With r²SCAN, we obtain for ZnO, doped with 10^17 cm⁻³ Ag, grown at 900 °C with anion share 1 a Fermi level position at 300 K of 0.339 eV, an EA − EV of 0.533 eV, a log10 of the solubility limit in cm⁻³ of 18.62 and a μ − μ_sat of -0.450 eV.